Calculated properties

crystal & case & method & remark & result \\
\hline
bare (101) surface of anatase TiO$_{2}$ & surface Ti atom (bonded to 5 O and H, and to C of the adsorbate; 0.7 Å below the adsorbate-free surface's top heavy atom) beside intact adsorbed AlEt3, adsorption density 0.86 nm⁻² & HSE06 ΔSCF on r2SCAN+rVV10 geometries & its lab check passed, but had no case like this; its calibration, in a metal, may not carry over; at best metastable, as a reacted form is lower; less sure, as electrons probably drifted into a level that the hole pulls down; less sure for a transition metal in a compound & Ti 2p3/2 core-level binding energy (CLBE, from the surface's pre-adsorption vacuum level, aligned to one measured peak) 463.37 eV \\
bare AlN(10-10) & Ti atom (in Cl3Ti; bonded to 3 Cl, and to 2 N of the surface) of the adsorbed product of the step TiCl4 → TiCl3* + Cl*, coverage 1.08 per nm² & PBEsol ΔSCF on r2SCAN+rVV10 geometries & its lab check passed, but had no case like this; its calibration, in a metal, may not carry over; the product may have lower forms; less sure, as electrons probably drifted into a level that the hole pulls down; less sure for a transition metal in a compound & Ti 2p3/2 core-level binding energy (CLBE, from the surface's pre-adsorption vacuum level, aligned to one measured peak) 461.38 eV \\
orthorhombic Hf$_{0.5}$Zr$_{0.5}$O$_{2}$ thin film between (111)-oriented TiN electrodes & Ti atom (bonded to 4 N at 2.07 to 2.15 Å and 1 O at 2.14 Å; bonded to the added N; in the electrode's outer plane that the polarization points towards) at interstitial N (1.4 Å outside the electrode's outer plane that the polarization points towards) in a stack & LAK ΔSCF on r2SCAN geometries & atoms' shifts narrowly missed their lab check; one small model of the interface; the stack's own moments are left out & Ti 2p3/2 BE (vs. E$_{F}$, calibrated to one measured line) 454.68 eV; Ti 2p binding energy shift with respect to the average peak position within the electrode without the defect -0.30 eV \\
clean TiN(100) & Ti atom (in Cl3Ti; bonded to 3 Cl, and to N and Ti of the surface) of the adsorbed product of the step TiCl4 → TiCl3* + Cl*, adsorption density 0.86 nm⁻² & r2SCAN ΔSCF on r2SCAN+rVV10 geometries & its lab check passed, but had no case like this; not fully relaxed in its magnetic state; its calibration, in a metal, may not carry over; the product may have lower forms; may include a change of magnetic state; less sure for a transition metal in a compound & Ti 2p3/2 binding energy (referenced to the Fermi level, calibrated to one measured line) 453.70 eV \\